First-principles data

PET-OMAD-S+D3(BJ) (machine-learned potential) run on CdAs₂ [Pna2₁], (1 0 0) surface plane, 10.3 Å film finished: surface energy per unit area = 0.57 J m⁻²
GGA-PBEsol run on Y4Ag3Zn [P4/mmm], (110) surface, 10.1 Å film finished: surface energy per unit area = 1.15 J m⁻²